Simulation summary

DFT-HSE06 gives Se on O's site in InGaZnO4 (P2/m) (Ga and Zn ordered in rows, charge +3, spin 1/2, on the O site with 1 Ga and 3 In at a mean 2.15 Å, about C1 symmetry, nucleus: In with 6 O at 2.14 to 2.22 Å, 4.19 Å from the atom with the most spin) (remark: this charge is never the stable one) an e²Qq/h of ¹¹⁵In of 130 MHz, a nuclear quadrupole coupling asymmetry η of 0.21, a Voronoi atomic spin population ρ of 0.008 electrons, a spin-up minus spin-down s occupation in the atom's PAW sphere of 0.002 electrons, a p contribution to the site's PAW-sphere spin magnetisation of 0.004 electrons and an atomic d spin population ρ$_d$ (PAW sphere) of 0.005 electrons.

ωB97M-V//r2SCAN+rVV10 predicts that H2 adsorbed on a full inhibitor layer of butylphosphonic acid (bound by BuPO3H2 + OH* → PC4H10O3* + H2O; 3.4 per nm²) on amorphous SiO$_2$ surface bearing 4.1 OH groups per nm² (A = 1.45 nm² per cell) (remark: r2SCAN+rVV10 missed its lab check on layers' densities and losses; one patch of a glass that a learned potential made; the slab has a lower form) has an energy of molecular adsorption, with negative values meaning bound of -0.15 eV.

HSE06-D3//r2SCAN+rVV10 gives ZrCl$_4$ on fluorinated monoclinic HfO$_2$($\bar{1}$11) with 18.3 F/nm² (molecular adsorption, coverage 0.76 nm⁻²) (remark: not checked against measurements; partly dissociated, with a bond stretched by over 18%; the surface is metastable, as it has a lower form) an adsorption energy (negative if bound) of -1.03 eV.